Simulation summary

r2SCAN+rVV10 gives Sm11Ni4In9 (Cmmm, orthorhombic) a ħω_p (max) of 3.31 eV and a ratio of the highest to the intermediate plasma energy ħω_p of 2.0. r2SCAN+rVV10 predicts that Sc15Os5C19 (Cm, monoclinic) has a ħω_p (max) of 1.88 eV and a ratio of the highest to the intermediate plasma energy ħω_p of 1.0. r2SCAN+rVV10 gives Tb5S7 (C2/m) a ħω_p (max) of 3.36 eV and a ratio of the highest to the intermediate plasma energy ħω_p of 2.1. r2SCAN+rVV10 predicts that CrB-type SrGe has a ħω_p (max) of 3.37 eV and a ratio of the highest to the intermediate plasma energy ħω_p of 1.4. r2SCAN+rVV10 predicts that CrO2 (I4/m, tetragonal) has a ħω_p (max) of 1.53 eV and a ratio of the highest to the intermediate plasma energy ħω_p of 1.4. r2SCAN+rVV10 gives ErSi (Pnma) a ħω_p (max) of 5.49 eV and a ratio of the highest to the intermediate plasma energy ħω_p of 2.0.